RbO8 (space group P4/mmm, tetragonal), neutral lithium at an interstitial site, supercell size: 36 atoms by r2SCAN+D3(BJ) => density of states within about 0.4 eV of the Fermi level 0.472 states/eV per atom
Ga2Ru2Sc (space group P4/mbm, tetragonal), tin substituting for gallium, substituted fraction x = 1/12 by N12 => density of states within about 0.4 eV of the Fermi level 0.468 states/eV per atom
RhMn3Nb2 (space group P6_3/mmc, hexagonal), ruthenium substituting for rhodium, substituted fraction x = 1/6 by GGA-PBEsol => density of states within about 0.4 eV of the Fermi level 1.131 states/eV per atom
Ti2InN (space group P63/mmc) by HSE => density of states within about 0.4 eV of the Fermi level 0.354 states/eV per atom
Al8CoSc2 (space group P4/mmm, tetragonal), niobium substituting for scandium, substituted fraction x = 1/8 by r2SCAN+SOC => density of states within about 0.4 eV of the Fermi level 0.313 states/eV per atom
Al2AsSb (space group C2/m) by optPBE-vdW => density of states within about 0.4 eV of the Fermi level 0.375 states/eV per atom
PdCuCo6 (space group Pmm2, orthorhombic) by HLE17 => density of states within about 0.4 eV of the Fermi level 0.816 states/eV per atom, spin polarisation near the Fermi level -74.88 %, largest spin moment on one atom 1.752 μB
fcc Ir by DFT-LDA => density of states within about 0.4 eV of the Fermi level 0.938 states/eV per atom
SnV2HfS8 (space group Pm, monoclinic) by rVV10 => density of states within about 0.4 eV of the Fermi level 0.468 states/eV per atom, spin polarisation near the Fermi level 55.02 %, largest spin moment on one atom 1.012 μB
C15 Ir2Sc, neutral iridium-site vacancy, supercell size: 24 atoms by GGA-PBEsol => density of states within about 0.4 eV of the Fermi level 0.798 states/eV per atom
Ta2Hf2CN3 (space group P-3m1, trigonal), vanadium substituting for tantalum, substituted fraction x = 1/8 by optPBE-vdW => density of states within about 0.4 eV of the Fermi level 0.339 states/eV per atom
TaTiCrC3 (space group Cm, monoclinic), neutral tantalum-site vacancy (site 1 of 2), supercell size: 24 atoms by HSE => density of states within about 0.4 eV of the Fermi level 0.230 states/eV per atom, spin polarisation near the Fermi level -13.99 %, net spin moment of the cell 0.121 μB, largest spin moment on one atom 1.810 μB
B2 AlRu, antimony substituting for aluminum, 25% Sb-doped by rev-vdW-DF2 => density of states within about 0.4 eV of the Fermi level 0.473 states/eV per atom
SnTi2 (space group I4/mmm, tetragonal), neutral titanium-on-tin antisite defect, supercell size: 27 atoms by r²SCAN => density of states within about 0.4 eV of the Fermi level 0.950 states/eV per atom
Y4Ir4Ga (space group C2/m) by GGA-PBEsol => density of states within about 0.4 eV of the Fermi level 0.582 states/eV per atom
AuCu2Zn (space group Pmm2) by r²SCAN => density of states within about 0.4 eV of the Fermi level 0.278 states/eV per atom
CrN (space group I4/mmm), Pb substituting for Cr, 1 in 16 by HSE => density of states within about 0.4 eV of the Fermi level 0.108 states/eV per atom, spin polarisation near the Fermi level -20.22 %, net spin moment of the cell 2.886 μB, largest spin moment on one atom 2.616 μB
Nb2Mo3 (space group R-3m), neutral Nb vacancy, 35-atom cell by GGA-PBEsol => density of states within about 0.4 eV of the Fermi level 0.687 states/eV per atom
Al3Ta5 (space group Fmmm, orthorhombic) by optB86b-vdW => density of states within about 0.4 eV of the Fermi level 0.526 states/eV per atom
CaInGe (space group P63/mmc), Ta substituting for Ca (next to 6 Ge), 6.25% Ta by GGA-PBEsol => density of states within about 0.4 eV of the Fermi level 0.323 states/eV per atom
PdMg11Ca (space group C2/m, monoclinic), cadmium substituting for magnesium (next to 10 Mg), 9.09% Cd-doped by r²SCAN => density of states within about 0.4 eV of the Fermi level 0.428 states/eV per atom
Ta3As (space group P1, triclinic), neutral carbon at an interstitial site, supercell size: 32 atoms by GGA-PBEsol => density of states within about 0.4 eV of the Fermi level 0.570 states/eV per atom
Hf2Ge (space group I4/mcm, tetragonal), palladium substituting for germanium, 25% Pd-doped by r²SCAN => density of states within about 0.4 eV of the Fermi level 0.641 states/eV per atom
Al5CuRh4 (space group P4/mmm, tetragonal), cobalt substituting for rhodium (site 2 of 2), substituted fraction x = 1/16 by r2SCAN+rVV10 => density of states within about 0.4 eV of the Fermi level 0.251 states/eV per atom
MgYIr4 (space group F-43m), Pt substituting for Ir, 25% Pt by DFT-LDA => density of states within about 0.4 eV of the Fermi level 0.720 states/eV per atom
Au3Ag12Cu (space group P4/mmm), Hg substituting for Au (site 1 of 2), 1 in 6 by optPBE-vdW => density of states within about 0.4 eV of the Fermi level 0.282 states/eV per atom
Mg2Y4MnCrB2 (space group I4/mmm) by GGA-PBEsol (remark: doubtful: the average over energy may be far from the value at the Fermi level itself, and can even change the other way) => density of states within about 0.4 eV of the Fermi level 0.761 states/eV per atom
Al5Ag4Ca2 (space group Fmmm, orthorhombic) by GGA-PBEsol => density of states within about 0.4 eV of the Fermi level 0.315 states/eV per atom
orthorhombic RuB2, yttrium substituting for ruthenium, substituted fraction x = 1/8 by r²SCAN => density of states within about 0.4 eV of the Fermi level 0.286 states/eV per atom
Mo3Ti5N4 (space group Pmm2, orthorhombic), bismuth substituting for molybdenum (site 1 of 3), substituted fraction x = 1/6 by HSE => density of states within about 0.4 eV of the Fermi level 0.426 states/eV per atom
Bi3Mg4 (space group I-43d, cubic), neutral magnesium-on-bismuth antisite defect, supercell size: 28 atoms by optB86b-vdW => density of states within about 0.4 eV of the Fermi level 0.356 states/eV per atom
Zn8Ni4Y (space group C2/m, monoclinic), cobalt substituting for nickel, substituted fraction x = 1/8 by r²SCAN => density of states within about 0.4 eV of the Fermi level 0.532 states/eV per atom